DFT results

PW91 gives the ramsdellite MnO2 (001) surface [Pnma] (9.3 Å film) (remark: not the ground state; doubtful: it includes the strain energy of another functional's geometry) a surface formation energy of 0.73 J/m2.